Computed values

Formula, Case, Theory, Al-In distance in the product between the atoms that were meant to bond [Å], Product-state bond length of the newly formed C–In bond [Å]
clean InN(0001)-(2×2) with In adatoms, "reaction Al(CH3)3(g) → Al(CH3)2* + CH3* (dissociative adsorption; Al(CH3)2 goes to the In rest atom and CH3 to the In adatom) at an adatom and the nearest rest atom (bare In and bare In), lateral cell area of 1.30 nm²", r²SCAN+rVV10, 2.84, 2.17